First-principles data

Crystal & Space group & System & Theory & Remark & Result \\
\hline
ordered In$_{0.5}$Al$_{0.5}$N & P3m1, #156 & - & PBEsol & doubtful & direction-averaged optical dielectric constant 6.946; long-wavelength refractive index n$_∞$ averaged over polarisation directions 2.636 \\
CdPb$_2$SnS$_4$ & C2/m, #12 & - & r2SCAN & doubtful & direction-averaged optical dielectric constant 14.02; long-wavelength refractive index n$_∞$ averaged over polarisation directions 3.744 \\
KHS & Pmc21 & - & PBEsol & - & direction-averaged optical dielectric constant 2.291; long-wavelength refractive index n$_∞$ averaged over polarisation directions 1.514 \\
K$_2$Ta$_2$Se$_3$S & P3m1, #156 & - & PBEsol & doubtful & direction-averaged optical dielectric constant 11.05; long-wavelength refractive index n$_∞$ averaged over polarisation directions 3.324 \\
elpasolite Cs$_2$NaYBr$_6$ & Fm$\bar{3}$m, #225 & - & PBEsol & - & direction-averaged optical dielectric constant 3.182; long-wavelength refractive index n$_∞$ averaged over polarisation directions 1.784; double refraction (n$_e$ − n$_o$) 0.000 \\
Rb2MgCdF6 & Fm-3m & - & HLE16 & - & direction-averaged optical dielectric constant 1.897; long-wavelength refractive index n$_∞$ averaged over polarisation directions 1.377; double refraction (n$_e$ − n$_o$) 0.000 \\
K$_2$O & R$\bar{3}$m, #166 & - & PBEsol & doubtful & direction-averaged optical dielectric constant 3.490; long-wavelength refractive index n$_∞$ averaged over polarisation directions 1.868 \\
Ag$_3$AlGa$_2$S$_6$ & P31c, #159 & - & PBEsol & doubtful & direction-averaged optical dielectric constant 9.791; long-wavelength refractive index n$_∞$ averaged over polarisation directions 3.129 \\
CsIBr$_2$ & P6$_3$/mmc, #194 & - & PBEsol & - & direction-averaged optical dielectric constant 2.701; long-wavelength refractive index n$_∞$ averaged over polarisation directions 1.643; double refraction (n$_e$ − n$_o$) 0.503 \\
Cs$_2$PbHfSe$_4$ & P2/m, #10 & - & PBEsol & doubtful & direction-averaged optical dielectric constant 8.272; long-wavelength refractive index n$_∞$ averaged over polarisation directions 2.876 \\
SbAlBr$_6$ & C2/m, #12 & - & AK13 & - & direction-averaged optical dielectric constant 2.835; long-wavelength refractive index n$_∞$ averaged over polarisation directions 1.684 \\
Mg2Pb2ZnSe5 & Imm2 & - & PBEsol & doubtful & direction-averaged optical dielectric constant 7.126; long-wavelength refractive index n$_∞$ averaged over polarisation directions 2.669 \\
InYAl$_2$N$_4$ & P3m1, #156 & biaxially strained by -3% in the (0001) plane & AK13 & - & direction-averaged optical dielectric constant 5.274; long-wavelength refractive index n$_∞$ averaged over polarisation directions 2.296 \\
Pb$_4$CdS$_5$ & I4, #79 & - & PBEsol & doubtful & direction-averaged optical dielectric constant 15.53; long-wavelength refractive index n$_∞$ averaged over polarisation directions 3.941 \\